Simulation summary

At the DFT-r2SCAN level, the (011) surface of Be4BP (space group Pnma) shows an IP of 3.67 eV.
According to DFT-r2SCAN, Pt₂FeAl (space group I4/mmm, No. 139) has a maximum atomic magnetic moment μ_max of 3.18 μ_B, a spontaneous magnetization of 0.71 T, a magnitude of the spin polarisation P at the Fermi energy of 37 % and an energy of the lowest non-ferromagnetic order relative to the ferromagnetic state of 43 meV per magnetic atom.
At the DFT-r2SCAN level, Fe₂CuGe (space group P4/mmm, No. 123) shows a calculated band gap of 0.00 eV.
According to r²SCANh, Ca2Ge3O8 (space group R-3m) has an enthalpy of formation of -2.32 eV atom⁻¹.
At the r²SCAN+U level, CaNiScO₄ (space group Pnma, No. 62) shows a maximum atomic magnetic moment μ_max of 1.87 μ_B, a spontaneous magnetization of 0.00 T and an energy of the lowest non-ferromagnetic order relative to the ferromagnetic state of -9 meV per magnetic atom.
At the DFT-r2SCAN level, YGa₃N₄ (space group Pca2₁, No. 29) shows a net magnetization of 0.00 μB/atom.
At the DFT-r2SCAN level, PdPt₉(100) surface (space group P4/m, No. 83) shows a surface formation energy of 2.01 J/m^2.
According to DFT-r2SCAN, BaSrLaSc₂AlO₈ (space group Pc, No. 7) has a modulus of rigidity (G) of 69 GPa and a Young's modulus of 176 GPa.
According to DFT-r2SCAN, MgHfMn₂ (space group P1, No. 1) has an enthalpy of formation of -0.11 eV atom⁻¹.
At the DFT-r2SCAN level, BeTa₂O₆ (space group P321, No. 150) shows a bulk modulus B of 169 GPa.
According to r²SCAN+rVV10, ErZrSbO5 (space group Pbca) (no spin) has a ρ_calc of 6.64 g/cc.
According to r²SCAN+U, Li₂CoO₂ (space group Ibca, No. 73) has a V/N of 9.9 Å³/atom.
At the DFT-HSE06 level, Zn₃(PO₄)₂ (space group P2₁/c, No. 14) shows a calculated smallest direct band-gap energy E_g,dir of 5.53 eV.
According to DFT-r2SCAN, Ta₄V₁₃W₂CrB₁₆ (space group I4/m, No. 87) has a bulk modulus B of 269 GPa.
At the DFT-r2SCAN level, Ga₂ZrO₅ (space group Pbam, No. 55) shows a V/N of 10.4 Å³/atom.
According to DFT-r2SCAN, FeGeO₃(OH) (space group Cc, No. 9) has a modulus of rigidity (G) of 104 GPa and a Young's modulus of 262 GPa.